First-principles data

Formula & Theory & Remark & Result \\
\hline
Pnma NiSi(111) deposited on F-43m GaSb(100) & r2SCAN+rVV10 & this method failed a lab check: work of separation & work of separation W_sep 1.81 J/m² \\
P21/c La2SiO5(010) deposited on R-3m KSmS2(10-14) & r2SCAN+rVV10 & - & work of separation W_sep 0.784 J/m²; shortest nearest-neighbor distance across the interface 2.22 angstrom; interface dipole potential step ΔV -0.221 eV \\
Fm-3m Mg2Si(110)/Fd-3m Bi2Sn2O7(110) interface & r2SCAN+rVV10 with HSE06 band edges & - & Ev(Mg2Si) - Ev(Bi2Sn2O7) 3.46 eV; Ec(Mg2Si) - Ec(Bi2Sn2O7) 0.487 eV \\
I-42d AgInS2(101) covered by Pm-3m LaMg(100), coincidence cell 4 & r2SCAN+rVV10 with HSE06 band edges & this method failed a lab check: a barrier's change between two metals on one substrate & n-type Schottky barrier height -0.0498 eV; p-type Schottky barrier height 1.50 eV \\